According to r2SCAN with spin-orbit coupling, LaIrO3 (space group #62) has a signed inversion gap at the r2SCAN level (positive if normal, negative if inverted) of 1.75 eV.